DFT results

## ZnCuSeBr [R3m]
rev-vdW-DF2 results
enthalpy of formation: -0.47 eV/atom

## ZrNaSe2 [I41/amd], (001) facet
r2SCAN meta-GGA results
surface formation energy: 0.39 J/m^2

## FeMn3O4 [C2/m]
r2SCAN+U results
bulk modulus B0: 161 GPa

## Ba3GeTe5 [Pnma], temperature: 300
r2SCAN+rVV10 results
max. principal κL (300 K, BTE, r2SCAN): 0.30 W/(m·K)
isotope-pure κph at T = 300 K, averaged over directions (BTE, r2SCAN): 0.29 W/(m·K)
4-phonon to total scattering rate ratio for heat-carrying modes (phonon BTE, r2SCAN, 300 K): 16.6 %
κ-weighted median phonon MFP (r2SCAN, BTE, 300 K): 3.7 nm
BTE-calculated LTC along the a axis at 300 K using r2SCAN: 0.28 W/(m·K)
κL along b at 300 K (r2SCAN, phonon BTE): 0.29 W/(m·K)

## Mo3MgSrO8 [P63mc], (10-10) facet
r2SCAN+U results
remark: may be polar
surface formation energy: 1.22 J/m^2

## Zr3Li3Se4S2 [Fddd]
r2SCAN, from the optical spectrum results
plasma frequency ωp of the free electrons: 3.63 eV

## AlGaCo2 [Fm-3m]
Meep, on r2SCAN results
image contrast of the mask's dense lines: 98.6 %
mask-induced best-focus difference between two pitches: 7.2 nm

## CoAl(BO3)2 [P21/c], (21-1) surface, no spin
r2SCAN meta-GGA results
surface formation energy: 1.18 J/m^2

## CaHg(O2)2 [P21/c]
r2SCAN with independent particles and G0W0's gap, at 589 nm results
optical birefringence at λ = 589 nm (provided ħω is below the direct bandgap): 0.037
index of refraction at λ = 589 nm (if hν is below the direct bandgap): 2.10

## AlRe3O12 (aluminum perrhenate) [R3c]
r2SCANh results
high-frequency dielectric constant: 2.62
lowest zone-centre optical mode frequency: 26 cm^-1
highest zone-centre vibrational frequency including the LO shift: 1079 cm^-1

## LiMoOsIr [F-43m]
r2SCAN+rVV10 results
net magnetization: 0.00 μB/atom

## TaPo2Te3 [Cmcm], (010) facet
r2SCAN+rVV10 results
surface formation energy: 0.16 J/m^2

## BeTaB [C2/m]
r2SCAN, from the Fermi surface results
mean plasma energy ħω_p: 3.11 eV

## Cd3Se2S [Cc], (101) facet
r2SCAN+rVV10 results
surface formation energy: 0.51 J/m^2

## Sr2Br3F13 [P-1]
PBE0 results
calculated minimum vertical gap between the valence and conduction bands: 6.12 eV
calculated Eg^SOC: 6.10 eV
theoretical density: 3.07 g/cm3
energy relative to competing phases: 23 meV per atom

## SnC2Sb3 [P3m1]
DFT (PBEsol) results
enthalpy of formation: 0.04 eV/atom

## HoNbO3 [Pma2]
r2SCAN+U results
theoretical density: 8.09 g/cm3
energy relative to competing phases: -43 meV per atom

## OF7P [Pmn21]
HSE06 hybrid DFT results
calculated minimum vertical gap between the valence and conduction bands: 5.79 eV

## Cu4Se3 [R-3m]
r2SCAN meta-GGA results
root-mean-square Fermi speed ⟨v_F²⟩^(1/2): 3.30 10⁵ m/s
a-axis plasma frequency: 3.76 eV
unscreened plasma frequency along b: 3.76 eV
plasma frequency along the c axis: 1.83 eV

## Be2LiCsI3BrCl2 [P1]
a fit to the RPA's screening (on r2SCAN's bands) results
range-separation parameter of the model dielectric function: 1.19 Å⁻¹

## ZrLiSe2 [I41/amd]
DFT (PBEsol) results
bulk modulus B0: 76 GPa

## Ba3Bi4O12 [Im-3]
isotropic Eliashberg theory in PBEsol results
Tc (isotropic Migdal–Eliashberg): 1.8 K

## Si3BAs5 [C2/m]
r2SCAN meta-GGA results
calculated band gap Eg: 0.58 eV

## sulvanite VCu3S4 [P-43m]
r2SCAN meta-GGA results
bulk modulus B0: 47 GPa